We ran LDA on Al₂RhIr₂MnZr₂ (space group P4̄m2, tetragonal) and found that its electronic density of states near the Fermi level (within about 0.2 eV) is 0.293 states/eV per atom.